Calculated properties

PBE gives the (001) face of tetragonal Fe4Co [I4/mmm, no. 139] (21.4 Å thick layer) a mean NN distance of 2.451 Å, an extent of the slab's atomic coordinates along the surface normal of 19.96 Å and a shortest interatomic distance of 2.446 Å. PBEsol gives the (001) face of orthorhombic Mg4ZnO5 [Immm, no. 71] (22.4 Å thick layer) a mean NN distance of 2.077 Å, an extent of the slab's atomic coordinates along the surface normal of 20.81 Å and a shortest interatomic distance of 1.991 Å. PBE predicts that a film with its surfaces parallel to the (100) planes of Ba2PdO3 (about 10 Å thick, with calcium in place of the outermost barium) has a mean NN distance of 2.191 Å, a distance between the outermost atomic planes of 7.691 Å and a minimum distance d_min from a substitution site to any atom in the rest of the slab of 2.144 Å. r2SCAN+D3(BJ) predicts that a 2D sheet of rhombohedral YCl [R-3m, no. 166] (2 monolayers) has a mean NN distance of 2.765 Å, a distance between the outermost atomic planes of 15.63 Å and an average spacing between adjacent layers of 9.307 Å. PBE gives a (11-20) film of CdS (about 8 Å thick, with Te for the outermost S) a mean NN distance of 2.597 Å, a distance between the outermost atomic planes of 7.443 Å and a minimum distance d_min from a substitution site to any atom in the rest of the slab of 2.766 Å. PBEsol gives the (0001) surface of TaGe2 [P6222] (4.5 Å film) a mean NN distance of 2.630 Å, an extent of the slab's atomic coordinates along the surface normal of 2.516 Å and a shortest interatomic distance of 2.630 Å. PBE gives the (010) face of monoclinic Co2Ag2Al3 [Cm, no. 8] (7.1 Å thick layer) a mean NN distance of 2.454 Å, an extent of the slab's atomic coordinates along the surface normal of 6.198 Å and a shortest interatomic distance of 2.258 Å. PBE gives a (11-20) film of CdZn3S4 (about 8 Å thick (on the ordered crystal's own axes), with Se for the outermost S) a mean NN distance of 2.332 Å, a distance between the outermost atomic planes of 7.098 Å and a minimum distance d_min from a substitution site to any atom in the rest of the slab of 2.398 Å. PBE predicts that the (11-20) face of rhombohedral TaNbC2 [R-3m, no. 166] (4.7 Å thick layer) has a mean NN distance of 2.177 Å, an extent of the slab's atomic coordinates along the surface normal of 3.184 Å and a shortest interatomic distance of 2.124 Å. PBE gives the (100) face of tetragonal Sr2NiMoO6 (8.4 Å thick layer) (remark: not the ground state) a mean NN distance of 1.990 Å, an extent of the slab's atomic coordinates along the surface normal of 8.196 Å and a shortest interatomic distance of 1.759 Å. PBEsol gives a film with its surfaces parallel to the (11-20) planes of InAlN2 (thickness: approx. 8 Å, indexing: ordered cell, substitution: Ga for outermost In) a mean NN distance of 1.902 Å, a distance between the outermost atomic planes of 6.761 Å and a minimum distance d_min from a substitution site to any atom in the rest of the slab of 1.845 Å. PBEsol predicts that the (110) face of chalcopyrite CuGaSe2 [I-42d, no. 122] (5.9 Å thick layer) has a mean NN distance of 2.360 Å, an extent of the slab's atomic coordinates along the surface normal of 4.544 Å and a shortest interatomic distance of 2.328 Å. PBE predicts that the (010) face of orthorhombic HfTiC2 [Pmmn, no. 59] (4.5 Å thick layer) has a mean NN distance of 2.145 Å, an extent of the slab's atomic coordinates along the surface normal of 2.236 Å and a shortest interatomic distance of 2.073 Å. PBE+D3(BJ) gives a 2D sheet of rhombohedral GaTe [R3m, no. 160] (2 monolayers) a mean NN distance of 2.564 Å, a distance between the outermost atomic planes of 13.32 Å and an average spacing between adjacent layers of 8.307 Å. PBE gives the (100) face of tetragonal YZnAsO [P4/nmm, no. 129] (7.9 Å thick layer) a mean NN distance of 2.309 Å, an extent of the slab's atomic coordinates along the surface normal of 6.137 Å and a shortest interatomic distance of 2.101 Å. PBEsol gives the (010) face of orthorhombic NbRu3Al2 [Cmmm, no. 65] (19.1 Å thick layer) a mean NN distance of 2.599 Å, an extent of the slab's atomic coordinates along the surface normal of 17.00 Å and a shortest interatomic distance of 2.569 Å. PBEsol gives the (001) face of B20 RhGe (4.9 Å thick layer) a mean NN distance of 2.466 Å, an extent of the slab's atomic coordinates along the surface normal of 3.020 Å and a shortest interatomic distance of 2.465 Å. PBE predicts that the (11-20) face of rhombohedral In5P3AsSb [R3m, no. 160] (4.3 Å thick layer) has a mean NN distance of 2.573 Å, an extent of the slab's atomic coordinates along the surface normal of 3.327 Å and a shortest interatomic distance of 2.510 Å. PBE gives the (101) face of tetragonal BaNi2P2 [I4/mmm, no. 139] (3.8 Å thick layer) a mean NN distance of 2.363 Å, an extent of the slab's atomic coordinates along the surface normal of 2.493 Å and a shortest interatomic distance of 2.168 Å. PBEsol gives the (0001) face of trigonal NiSi2 [P-3m1, no. 164] (5.3 Å thick layer) a mean NN distance of 2.424 Å, an extent of the slab's atomic coordinates along the surface normal of 3.556 Å and a shortest interatomic distance of 2.424 Å. LDA gives the (001) face of C49 TiSi2 (3.5 Å thick layer) a mean NN distance of 2.420 Å, an extent of the slab's atomic coordinates along the surface normal of 1.963 Å and a shortest interatomic distance of 2.338 Å. PBE predicts that the (100) face of tetragonal Ga4AlP5 [I-4m2, no. 119] (7.8 Å thick layer) has a mean NN distance of 2.355 Å, an extent of the slab's atomic coordinates along the surface normal of 6.312 Å and a shortest interatomic distance of 2.336 Å. LDA gives the (11-20) surface of wurtzite InN [P63mc] (5.3 Å film) a mean NN distance of 2.069 Å, an extent of the slab's atomic coordinates along the surface normal of 3.565 Å and a shortest interatomic distance of 2.042 Å. rev-vdW-DF2 predicts that a 2D sheet of rhombohedral PbBi2Te4 [R3m, no. 160] (2 monolayers) has a mean NN distance of 3.098 Å, a distance between the outermost atomic planes of 25.85 Å and an average spacing between adjacent layers of 14.26 Å.